Calculated properties

When α-In2Se3-like monolayer Al2O3 (polar start, lower cation fourfold and upper cation sixfold coordinated, relaxed) is calculated with r²SCAN+rVV10 (remark: not checked against measurements; another form is lower than the polar one; the conduction edge is a shallow state that may depend on the vacuum's width), the conduction band minimum at Γ relative to the top vacuum level is -5.935 eV.
We ran r²SCAN on titanium diffusion along the (11-24)[1-100] symmetric tilt grain boundary in hexagonal close-packed ruthenium (remark: this method missed its lab check) and found that its migration energy of the Ti–vacancy pair on Ru sites along [1-100] is 2.20 eV, its migration energy of the Ti–vacancy pair on Ru sites along [22-4-3] is 2.23 eV, its migration energy of the Ti interstitial or interstitialcy along [1-100] is 1.75 eV and its migration energy of the Ti interstitial or interstitialcy along [22-4-3] is 1.62 eV.
We ran r²SCAN molecular dynamics on a recoiling Hf atom in HfO2 (monoclinic baddeleyite structure, axes a < b < c, β = 99°, bonded to 7 O, 192-atom cell at 0 K, kicked along [0.39 -0.19 -1], 57° from pointing at a bonded neighbour, on a line that passes 1.2 Å from the O atom 3.5 Å ahead) (remark: may be off, as a trajectory didn't conserve energy well) and found that its highest kinetic energy reached by any atom except the primary knock-on atom after a recoil of 42.8 eV is 5.3 eV.
When Na on In's site in ZnInGaO4 [R3m] (ordered model, charge -2, no free-carrier scattering, 1e20 defects/cm³) is calculated with PBEsol (partly with r²SCAN force constants) + T-matrix and Boltzmann transport (remark: the same calculation in r2SCAN missed its lab check on dopants that give free carriers; the defect's scattering is probably a little low; the change in the bonds probably reaches beyond the atoms calculated; the real, disordered material conducts heat much less well), the c-axis lattice thermal conductivity κL at room temperature is 15.0 W m⁻¹ K⁻¹.
We ran rev-vdW-DF2//r²SCAN+rVV10 on the etch step *TiF + *O + HF(g) + HF(g) → *TiF-F + *O-H + HF(g), where F is shared with Ti (HF splitting its H-F bond over TiF and O, with a second HF as the proton's relay) on fluorinated anatase TiO2(101) carrying 5.2 on-top (terminal) and 5.2 bridging F per square nanometre (at a site with one Ti that starts bonded to O at 1.86, O at 1.93, O at 1.93, O at 1.96, O at 2.00 and F at 1.98 Å, 1.16 nm² cell) (remark: not checked against measurements) and found that its pre-reaction coadsorption energy of the two molecules (negative values indicate binding) is -0.58 eV, its ΔE (separated reactants → separated products) is 0.60 eV, its E(adsorbed products) − E(separated reactants) is 0.27 eV and its desorption energy E_des of the volatile product is 0.32 eV.
When Mg on Re's site at the I2 stacking fault on (0001) in Re [P63/mmc] is calculated with r²SCAN (remark: this method missed its lab check), the change in fault energy per 1% of sites, estimated for a dilute random solid solution is -17.8 mJ/m².
We ran HSE on the (Vac(Al)–Ge(Al)) defect complex in AlN (charge -1, spin 1/2, about Cs symmetry, nucleus: Al with 4 N at 1.87 to 1.91 Å, 1.87 Å from the atom with the most spin) and found that its ²⁷Al CQ is 5.17 MHz, its EFG asymmetry (Vxx − Vyy)/Vzz is 0.09, its N↑ − N↓ in the atom's Voronoi cell is 0.000 electrons, its s-orbital spin population in the atom's PAW sphere is -0.003 electrons, its net p-electron spin within the atom's projector augmented-wave sphere is -0.005 electrons and its Nd↑ − Nd↓ in the atom's PAW sphere is 0.004 electrons.
When hydrogen transfer from adsorbed Si3H8 to the Si-terminated TiSi(210) surface (b < c < a setting) to form adsorbed SiH3SiHSiH3 is calculated with optB88-vdW//rev-vdW-DF2 (remark: not checked against measurements; an adsorbate has partly split), the ΔE_rxn (species adsorbed separately) is -0.28 eV.
We ran binary-encounter-Bethe (BEB) theory on G0W0 levels//ωB97X-D3(BJ) on gaseous Sb(SiMe3)2 (name: bis(trimethylsilyl)antimony) (remark: not checked against measurements) and found that its total ionisation cross section σ_ion for 8 eV electrons is 0.0575 Å², its total ionisation cross section σ_ion for 10 eV electrons is 1.32 Å², its total ionisation cross section σ_ion for 12 eV electrons is 3.23 Å², its total ionisation cross section σ_ion for 15 eV electrons is 7.07 Å², its total ionisation cross section σ_ion for 20 eV electrons is 15.1 Å² and its total ionisation cross section σ_ion for 30 eV electrons is 25.3 Å².
We ran rev-vdW-DF2//r²SCAN+rVV10 on the reaction H2O(g) → O(surface) + H2(g) on initially bare Ta(110), after adsorbing 3.3 O per nm² (0.92 nm² cell) (remark: r2SCAN+rVV10 missed its lab check) and found that its mean ΔE_rxn from zero up to this coverage is -2.70 eV.
We ran HSE06-D3//r²SCAN+rVV10 on atomic N adsorbed on bare Ge(111), with adatoms and rest atoms (2×2) (areal density of adsorbates: 0.60 nm⁻²) (remark: the same calculation in r2SCAN+rVV10 missed its lab check; a bond of the surface opens) and found that its E_slab+ads − E_slab − E_ads,free is -3.77 eV and its adsorption energy E_ads, with ½ E(N2) as the adsorbate reference is 1.13 eV.
When Ag on Zn's site next to interstitial Li in wurtzite ZnO [P63mc] (in its lowest form at each charge) is calculated with r²SCAN (remark: not checked against measurements), the Ω_rel at q = 0 is 11.7 Å^3, the dE_f/dε for biaxial strain in the (001) plane, tension positive, q = 0 is -88 meV/%, the rate of change of the formation energy with uniaxial-stress tensile strain along [100], q = 0, lowest value over orientations is -32 meV/% and the dE_f/dε for uniaxial stress ∥ [100] (ε > 0 in tension, q = 0, max. over orientations) is -19 meV/%.
When the reactant complex of the gas-phase ligand exchange WH3Cl2 + BH3 → WH4Cl + BH2Cl (doublet) is calculated with r²SCAN-D4//ωB97X-D3(BJ) (remark: not checked against measurements; a structure keeps a stray imaginary mode; strong spin-orbit coupling is left out), the enthalpy relative to the separated reactants at 298 K is -161.9 kJ/mol.
When the first transition state in the aqueous cleavage of the Ge-Ge bond of Ge(GeH3)(OH)2-GeH3 (a cluster model of germanium) by HF (6 further explicit waters, etchant at 1 mol/L, associative path; at this point: Ge-F forms) is calculated with B3LYP-D4/C-PCM, the Ge–Ge(leaving group) distance is 2.434 angstrom, the magnitude of the unstable-mode frequency is 53 cm-1, the internuclear distance of the nascent Ge–F bond is 2.504 angstrom and the entering group–reaction centre–leaving group angle is 80 °.
We ran r²SCAN on the point defect S(O) in low quartz (SiO2) (charge state +1, C1 symmetry) and found that its average S–Si bond length over 2 bonds to the defect S is 2.172 angstrom and its total spin magnetic moment is 1 Bohr magnetons.
When an O dangling bond (backed by one Si) with added H near the interface of amorphous SiO2 on monolayer MoS2 (a-SiO2 side of interface 2, d = 3.4 Å) is calculated with HSE06+D3(BJ) (remark: one site in one model; a lower structure may be missing; this method missed its lab check), the binding energy Eb referenced to an isolated H atom, positive for a bound state, with the defect charge unchanged at 0 is 5.52 eV, the Eb relative to an isolated H atom (positive if bound), EF at the valence-band maximum of monolayer MoS2 is 5.52 eV, the energy released on binding a free H atom, Fermi level at the middle of the monolayer MoS2 band gap is 5.32 eV and the passivation energy relative to a free H atom (positive for binding), EF at the conduction-band edge of monolayer MoS2 is 4.26 eV.
When the point defect Ni(i) in alpha-quartz GeO2 [P3_121, #152] is calculated with r²SCAN with HSE06 band edges (remark: a lower state may be missing; less sure for a partly filled d or f shell; the host's gap may be too narrow), the charge-state transition level (0/+1) referenced to the VBM is 4.71 eV and the charge-state transition level (0/+1) under the CBM is 0.78 eV.
When the first-formed intermediate of Si-Si bond scission in Si(SiH3)(OH)2-SiH3 (cluster model of silicon) by OH⁻ in aqueous solution (2 further explicit waters, etchant at 1 mol/L, associative path; at this point: adduct) is calculated with ωB97M-V/SMD//B3LYP-D4, the WBI(Si–Si_leaving) is 0.89, the q_IAO(central Si) is 1.14 e and the charge of the departing Si atom in the intrinsic atomic orbital basis is 0.28 e.
We ran r²SCAN on the V_Ru–O complex in TiRu [Pm-3m, #221] (O adjacent to 1 Ru and 4 Ti) and found that its minimum O-Ru distance is 2.02 angstrom, its minimum O-Ti distance is 2.07 angstrom and its off-center displacement of O from the vacancy at the nearest ideal Ru site is 1.30 angstrom.
When a single Co adatom on Mg(0001) is calculated with transition-state theory on RPBE with r²SCAN+rVV10's prefactor (remark: the same calculation in r2SCAN+rVV10 missed its lab check on barriers; only a scale, as the barrier is under 3 kT), the jump rate per path along the easiest diffusion direction at 25 °C is 4.7e+11 s⁻¹, the jump rate per path along the easiest diffusion direction at 100 °C is 6.4e+11 s⁻¹, the jump rate per path along the easiest diffusion direction at 250 °C is 9.3e+11 s⁻¹ and the jump rate per path along the easiest diffusion direction at 400 °C is 1.1e+12 s⁻¹.
When the point defect Sr(Zr) in ordered Hf0.5Zr0.5O2 [P2_1, #4] (alloy with an ordered atomic arrangement) is calculated with HSE, the lower limit of the stable charge states is -2 e.
We ran HSE06 on r²SCAN geometries on a Ga atom (bonded to 4 O at 1.78 to 1.91 Å) in Ga2O3 with an amorphous structure (melt-quench model no. 5, without defects) (remark: such values missed their lab check; a learned potential made the glass; the sign means little, as η is near 1) and found that its ⁷¹Ga QCC (C_Q) is 21.3 MHz.
We ran LC-ωPBE-D3(BJ)/SMD//B3LYP-D4 on SiH(CH3)2-OSiH3 (a model compound for silanized oxides or low-k films) undergoing Si–O cleavage by OH⁻ in aqueous medium (3 additional explicit water molecules, 1 M etchant, associative mechanism) (remark: this method missed its lab check) and found that its Gibbs free energy barrier at 25 °C (largest rise from the reactants or any preceding minimum) is 63.0 kJ/mol and its log10 of the pseudo-first-order Eyring rate constant per bond in s⁻¹ at 25 °C and 1 mol/L etchant is 1.8.
When atomic H adsorbed on Ru/Si-terminated CsCl-type RuSi(110) precovered with 12.3 H per nm² (supercell area of 0.97 nm²) is calculated with rev-vdW-DF2, the shortest adsorbate-to-substrate H–Ru bond distance is 1.64 angstrom.